Calculated properties

## Nb5Ir4Rh (P4/mmm), (101) surface, thickness t = 11.2 Å
HSE06 results
density of states within about 0.2 eV of the Fermi level: 0.576 states/eV per atom

## Fe3Pt2Ni2 (P-1)
GGA-PBEsol results
lattice constant a: 3.597 Å
lattice constant b: 4.499 Å
lattice constant c: 5.859 Å
density: 13.03 g/cm³
mean distance to the nearest neighbour: 2.535 Å
mean distance from Pt to its 12 nearest neighbours: 2.598 Å